Computed values

Task: estimate the TM result for Fe2ZnSi (P4/mmm, No. 123).
Answer: net magnetic moment 0.34 μB/atom

Q: What does r2SCAN give for Ru2Ir9Co (P4/mmm, No. 123) (+1% biaxial strain in the (100) plane, other dimensions held) (remark: doubtful)?
A: The net magnetic moment is 0.18 μB/atom.

Task: estimate the TM result for Mg2ScMoO6 (C2/m, No. 12).
Answer: net magnetic moment 0.10 μB/atom

Task: estimate the LDA (VWN) result for CoPd5 (Cmmm, No. 65) (at 7.5 GPa).
Answer: net magnetic moment 0.61 μB/atom

Task: estimate the PBEsol result for Co4NiVS8 (R3m, No. 160) (+3% biaxial strain in the (0001) plane).
Answer: net magnetic moment 0.08 μB/atom

Task: estimate the r2SCAN result for RhCo6 (C2/m, No. 12) (+0.5% biaxial strain in the (001) plane).
Answer: net magnetic moment 1.74 μB/atom

Task: estimate the BLYP result for Li2RuO3 (Immm).
Answer: net magnetic moment 0.21 μB/atom

Task: estimate the r²SCAN-L result for CaMnO2 (P4/mmm, No. 123) (remark: not the ground state).
Answer: net magnetic moment 0.84 μB/atom

Task: estimate the optB88-vdW result for Zr4FeIr3 (I4/mmm, No. 139).
Answer: net magnetic moment 0.20 μB/atom

Task: estimate the HSE06 result for LaGd3Cd12 (P-6m2, No. 187).
Answer: net magnetic moment 1.39 μB/atom

Experiment gives unstrained TiFe2Al (phase not stated) a saturation moment per atom of 0.0275 μB (4.2 K).
Q: What does r2SCAN give for TiFe2Al (P4/mmm, No. 123) (-2.25% biaxial strain in the (100) plane)?
A: The net magnetic moment is 0.19 μB/atom.

Task: estimate the LAK result for MgV4Co5 (P4/mmm, No. 123).
Answer: net magnetic moment 0.73 μB/atom

Task: estimate the r2SCAN result for SrV2O5 (Pmmn, No. 59).
Answer: net magnetic moment 0.00 μB/atom

Task: estimate the r2SCAN result for Sc4CoZnAlGa (R3m, No. 160).
Answer: net magnetic moment 0.09 μB/atom

Task: estimate the SCAN+rVV10 result for MnFeGe (Pmmn, No. 59) (+2.4% biaxial strain in the (001) plane, other dimensions held).
Answer: net magnetic moment 1.79 μB/atom

Q: What does PBEsol give for FeZn12 (Im-3, No. 204)?
A: The net magnetic moment is 0.13 μB/atom.